Calculated properties

CoFe2Se4 (C2/m, monoclinic) was studied in SevenNet-l3i5 (machine-learned potential), where its atomic volume equals 16.5 Å^3/atom.
Within r2SCAN+D4, CuAsF5 (C2/c, monoclinic) (remark: not the ground state) is found to have an atomic volume of 13.2 Å^3/atom.
Y3RuIn3Ge2 (P-62m, hexagonal) was studied in PET-OMAD-S (machine-learned potential), where its atomic volume equals 21.5 Å^3/atom.
Within DFT-PBEsol, Na3LiWO5 (P-1, triclinic) is found to have an atomic volume of 11.4 Å^3/atom.